Computed values

compound; symmetry; case; observed; functional; remark; result
Sc2CoNiZn2; Pmma; -; -; PET-OMat-S (machine-learned potential); -; formation energy per atom -0.37 eV per atom
Co2Ge3Ni5Si; P3m1, No. 156; -; -; DFT-PBEsol; -; V/N 11.8 A^3/atom
S12WY6; R-3, No. 148; -; -; DFT (LDA); -; CBM effective mass 0.71 m0
BaBiHgNa; F-43m, No. 216; (111) biaxial strain, ε = +1.5%; -; DFT-HSE06; -; "calculated lowest direct band-gap energy E_dir 1.029 eV; strain energy 1.536 meV/atom; average in-plane normal stress (+ tensile, − compressive) 0.579 GPa"
ordered Cd0.75Hg0.25S; R3m, No. 160; (11-20) biaxial strain, ε = +3%; -; DFT-r2SCAN; -; "lattice parameter c 42.03 Å; crystal density 5.238 g/cm^3; mean nearest-neighbor separation 2.573 Å; shortest Hg–neighbor distance in the first coordination shell 2.585 Å; longest Hg bond length in the first coordination shell 2.598 Å; relative change in the (11-20) interplanar spacing -2.940 %"
Cd2O4Ti; P4322, No. 95; -; -; DFT-PBEsol; -; calculated bandgap 1.86 eV
Ag2YAsO4; P2/m; -; -; DFT-r2SCAN; -; formation energy per atom -1.43 eV per atom
ZnGa2O4; Cmcm; -; -; DFT-HSE06; -; "calculated lowest direct band-gap energy E_dir 3.829 eV; median optical transition energy 11.27 eV"
Au2Ba3P4Zn2; P-3m1, No. 164; -; -; DFT-HSE06; -; calculated bandgap 0.00 eV
InZr5; Cmmm, No. 65; -; -; MACE-MPA-0 (machine-learned potential); without LO-TO splitting; highest optical phonon frequency at Γ 133 1/cm
C5H6N2O4; P-1, No. 2; external pressure of 3 GPa; -; HSE06+D3; -; "longest C bond length in the first coordination shell 1.306 Å; relative change in volume ΔV/V0 -12.94 %"
C2H2N2O; Pnma, No. 62; external pressure of 3 GPa; -; GW (G0W0 from HSE06); -; calculated bandgap 7.27 eV
Co4CuNi2Pt; P4mm, No. 99; -; -; DFT-r2SCAN; -; magnetic moment 1.18 Bohr magnetons per atom
B2 PdAl; Pm-3m; -; -; MS-PBEl; -; "density of states N(E) averaged over approximately EF ± 0.2 eV 0.311 states/eV per atom; mean magnitude of the group velocity on the Fermi surface 10.62 10⁵ m/s"
ordered MgZnZr0.5Ti0.5Ir; P-4m2, No. 115; -; -; DFT-r2SCAN; -; "crystal density 9.139 g/cm^3; mean nearest-neighbor separation 2.712 Å; cell length a 4.470 Å; lattice parameter c 6.391 Å; average of the 8 shortest interatomic distances from the Zr site 2.812 Å"
Br4CaRb2; I4/mmm, No. 139; -; -; PET-OMat-S (machine-learned potential); without LO-TO splitting; highest optical phonon frequency at Γ 208 1/cm
α-UO3; P-3m1; -; UO3 (orthorhombic): formation enthalpy -1219 kJ/mol (298 K); DFT-r2SCAN; -; formation energy per atom -3.17 eV per atom
AuCuPd4Sn2; Pmmm, No. 47; -; -; DFT-PBEsol; without LO-TO splitting; highest optical phonon frequency at Γ 201 1/cm
Al2C2Cr3Mo; P3m1, No. 156; -; -; SevenNet-l3i5 (machine-learned potential); -; wavenumber of the lowest-lying optical phonon at the Brillouin zone centre (negative if imaginary) 63.90 1/cm
L12 Pd3Ti; Pm-3m, No. 221; +2.4% (111) biaxial strain, out-of-plane dimension fixed; -; MEAM (force field); -; wavenumber of the lowest-lying optical phonon at the Brillouin zone centre (negative if imaginary) 113.5 1/cm
FrCrSe2; R-3m; -; -; DD-r2SCANH; -; calculated bandgap 1.57 eV
Ga2Lu3RuZn3; P-62m, No. 189; -; -; DFT-PBEsol; -; wavenumber of the lowest-lying optical phonon at the Brillouin zone centre (negative if imaginary) 75.31 1/cm
BrH4Sb; P4/nmm, No. 129; -; -; rev-vdW-DF2; -; CBM effective mass 0.46 m0
AlFe2Ta; P4/mmm, No. 123; -; -; PET-OMat-S (machine-learned potential); -; bulk modulus 207 GPa